compound & symmetry & system & theory & calculated band gap [eV] \\
\hline
Al$_{8}$Cu$_{3}$NiRu$_{4}$ & #38 & - & BEEF-vdW & 0.0 \\
C$_{10}$H$_{7}$N$_{3}$ & #2 & +2.4% biaxial strain in (010), no Poisson relaxation & r2SCAN+D3(BJ) & 2.4 \\
ZrNiLa$_{2}$O$_{6}$ & #148 & constrained to the La$_{2}$NiTiO$_{6}$ lattice & HSEsol & 4.7 \\
NiPt$_{4}$Co$_{2}$Fe & #10 & +0.5% (100) biaxial strain & PBEsol+DMFT & 0.0 \\